First-principles data

According to r2SCAN-D4//ωB97X-D3(BJ), the dissociation of gaseous AlCl2(NH3) into AlCl2 and NH3 (remark: not checked against measurements) has a 0 K bond dissociation energy of 1.20 eV.
According to DFT (r2SCAN), a Ga atom (bonded to 4 O at 1.81 to 1.92 Å) (the higher in coupling of 2 such) in amorphous In-Ga-Zn oxide (In:Ga:Zn = 4:2:3) (defect-free, quenched sample 4) (remark: such values missed their lab check; a learned potential made the glass) has a NQCC C_Q for Ga-71 of 20.4 MHz and an asymmetry parameter η of the electric field gradient tensor of 0.61.
At the ωB97M-V//r2SCAN+rVV10 level, a neutral B atom on Al's site in clean AlN(0001)-(2×2) with Al adatoms (1.00 nm² cell) (remark: r2SCAN+rVV10 missed its lab check) shows a segregation energy from the fifth atomic layer to an adatom's place (negative if favourable) of -1.80 eV, a segregation energy from the fifth atomic layer to the top atomic layer (a site that bears an adatom) (negative if favourable) of -0.49 eV, a segregation energy from the fifth atomic layer to the top atomic layer (a threefold site) (negative if favourable) of -0.84 eV and a segregation energy, E(atomic layer 3) − E(atomic layer 5) of -0.16 eV.
At the DFT (r2SCAN) level, an O atom (bonded to 1 Ga and 2 Zn; 3.65 Å from the defect) at interstitial H (charge +1; as a hydroxyl; nearest metals In at 2.5 Å, Zn at 2.6 Å, In at 2.6 Å, Zn at 2.7 Å and Ga at 2.9 Å) in low-density a-InGaZnO$_4$ model with ρ = 5.53 g·cm⁻³ (remark: not checked against measurements; a learned potential made the glass; includes a lasting rearrangement of the glass; without the cell's charged background, about 0.2 eV higher per unit of positive charge; with the core hole its sign may differ) shows an O 1s binding energy shift in the initial-state approximation, relative to the O mean in the pristine film of -0.11 eV and an initial-state chemical shift of the O 1s XPS binding energy from the same atom's defect-free value of -0.04 eV.